First-principles data

When interstitial Cr in Ta3N5 (Cmcm) is calculated with r²SCAN, the distance from the Cr atom to its nearest neighbour, N (charge +6) is 1.70 Å, the distance from the Cr atom to its nearest neighbour, N (charge +4) is 2.00 Å, the distance from the Cr atom to its nearest neighbour, N (charge +3) is 2.04 Å, the distance from the Cr atom to its nearest neighbour, N (charge +2) is 2.14 Å and the distance from the Cr atom to its nearest neighbour, N (charge +1) is 2.06 Å.

When interstitial Cr in h-BN (P63/mmc) is calculated with HSE, the distance from the Cr atom to its nearest neighbour, N (charge +2) is 2.20 Å, the distance from the Cr atom to its nearest neighbour, N (charge +1) is 2.18 Å, the distance from the Cr atom to its nearest neighbour, N (charge 0) is 2.20 Å and the distance from the Cr atom to its nearest neighbour, B (charge -1) is 2.15 Å.